Compound, Symmetry, Functional, Theoretical band gap including spin-orbit coupling [eV]
tetragonal Sr2Au3InSn4, P-4m2, r2SCAN, 0.00
orthorhombic Ti6TaFe5, Immm, r2SCAN, 0.00
BiP2O7, P21/c, HSE06, 0.00
tetragonal Sc5Pt4Al, P4/mmm, r2SCAN, 0.00